Calculated properties

Within r2SCAN, tetragonal Sr2CaPd4Zn3 in P-4m2, no. 115 is found to have an average Bader charge of Sr of 1.39 e, an average Bader charge of Ca of 1.28 e, an average Bader charge of Pd of -0.98 e and an average Bader charge of Zn of -0.04 e.

tetragonal TaCo4Al3 in I4/mmm, no. 139 was studied in r2SCAN, where its average Bader charge of Ta equals 1.09 e, its average Bader charge of Co equals -1.68 e and its average Bader charge of Al equals 1.88 e.

tetragonal ordered LaAg2Ga1.5Al0.5 in P-4m2, no. 115 was studied in r2SCAN, where its average Bader charge of La equals 1.56 e, its average Bader charge of Ag equals -0.92 e, its average Bader charge of Ga equals -0.14 e and its average Bader charge of Al equals 1.00 e.

trigonal BaNiIO6 in P312, no. 149 was studied in r2SCAN, where its average Bader charge of Ba equals 1.72 e, its average Bader charge of Ni equals 1.47 e, its average Bader charge of I equals 3.59 e and its average Bader charge of O equals -1.13 e.

Within r2SCAN, Ca2RhSn8 in P4/mmm is found to have an average Bader charge of Ca of 1.34 e, an average Bader charge of Rh of -0.86 e and an average Bader charge of Sn of -0.23 e.

Within r2SCAN, Dy6Co2Al in Immm is found to have an average Bader charge of Dy of 0.93 e, an average Bader charge of Co of -1.82 e and an average Bader charge of Al of -1.91 e.

Within r2SCAN, orthorhombic LiMnSnS4 in Imma, no. 74 is found to have an average Bader charge of Li of 0.89 e, an average Bader charge of Mn of 1.36 e, an average Bader charge of Sn of 1.73 e and an average Bader charge of S of -1.00 e.

Within r2SCAN, monoclinic ordered TaIrSn0.5Ge0.5 in Pm, no. 6 is found to have an average Bader charge of Ta of 1.55 e, an average Bader charge of Ir of -1.78 e, an average Bader charge of Sn of 0.38 e and an average Bader charge of Ge of 0.07 e.

monoclinic LiMn(CO3)(SO4) in P21, no. 4 was studied in r2SCAN+U, where its average Bader charge of Li equals 0.93 e, its average Bader charge of Mn equals 1.87 e, its average Bader charge of C equals 2.37 e, its average Bader charge of S equals 4.12 e and its average Bader charge of O equals -1.33 e.

BiSb in Pmma was studied in r2SCAN+rVV10, where its average Bader charge of Bi equals 0.08 e and its average Bader charge of Sb equals -0.08 e.

Within r2SCAN, hexagonal InNb6Te3Se5 in P-6, no. 174 is found to have an average Bader charge of In of 0.60 e, an average Bader charge of Nb of 1.12 e, an average Bader charge of Te of -0.73 e and an average Bader charge of Se of -1.02 e.

orthorhombic Ba3Al2N4 in Pnna, no. 52 was studied in r2SCAN, where its average Bader charge of Ba equals 1.36 e, its average Bader charge of Al equals 2.43 e and its average Bader charge of N equals -2.23 e.

Within r2SCAN, rhombohedral Hf4RhIr2 in R-3m, no. 166 is found to have an average Bader charge of Hf of 1.62 e, an average Bader charge of Rh of -1.30 e and an average Bader charge of Ir of -2.60 e.

monoclinic rubidium trimolybdate in C2/c, no. 15 was studied in r2SCAN, where its average Bader charge of Rb equals 0.91 e, its average Bader charge of Mo equals 2.75 e and its average Bader charge of O equals -1.01 e.

Within r2SCAN, monoclinic Sr3NiGa3 in C2/m, no. 12 is found to have an average Bader charge of Sr of 1.28 e, an average Bader charge of Ni of -0.86 e and an average Bader charge of Ga of -1.00 e.

monoclinic Ti7Ga3 in C2/m, no. 12 was studied in r2SCAN, where its average Bader charge of Ti equals 0.67 e and its average Bader charge of Ga equals -1.55 e.

tetragonal LaAu4Al8Si in P4mm, no. 99 was studied in r2SCAN, where its average Bader charge of La equals 1.49 e, its average Bader charge of Au equals -3.50 e, its average Bader charge of Al equals 1.80 e and its average Bader charge of Si equals -1.88 e.

monoclinic Sn2SbCl7 in C2/c, no. 15 was studied in r2SCAN+rVV10, where its average Bader charge of Sn equals 1.30 e, its average Bader charge of Sb equals 1.70 e and its average Bader charge of Cl equals -0.61 e.

Within r2SCAN, tetragonal MnRh4 in I4/m, no. 87 is found to have an average Bader charge of Mn of 0.88 e and an average Bader charge of Rh of -0.22 e.

Within r2SCAN, orthorhombic Gd2HfS5 in Pnma, no. 62 is found to have an average Bader charge of Gd of 1.94 e, an average Bader charge of Hf of 2.25 e and an average Bader charge of S of -1.23 e.

monoclinic Y6SnAs2S3 in C2/m, no. 12 was studied in r2SCAN, where its average Bader charge of Y equals 1.77 e, its average Bader charge of Sn equals -1.90 e, its average Bader charge of As equals -1.93 e and its average Bader charge of S equals -1.61 e.

monoclinic Ta2PdPt6 in C2/m, no. 12 was studied in r2SCAN, where its average Bader charge of Ta equals 1.77 e, its average Bader charge of Pd equals -0.26 e and its average Bader charge of Pt equals -0.55 e.

Within r2SCAN, NaAg2F4 in I41/amd is found to have an average Bader charge of Na of 0.91 e, an average Bader charge of Ag of 0.99 e and an average Bader charge of F of -0.72 e.

Within r2SCAN+rVV10, monoclinic Cs2Ac2HfSe6 in C2/m, no. 12 is found to have an average Bader charge of Cs of 0.80 e, an average Bader charge of Ac of 1.99 e, an average Bader charge of Hf of 2.15 e and an average Bader charge of Se of -1.29 e.